DFT results

[hybrid DFT (HSE06)] beryllium silicon nitride (Pca2₁): theoretical least direct gap = 5.76 eV
[hybrid DFT (HSE06)] wurtsalt ZnZrN₂ (P3m1): theoretical least direct gap = 3.96 eV, theoretical band gap with spin-orbit coupling = 3.23 eV, density = 6.26 g/cm³, energy above competing phases = -37 meV/atom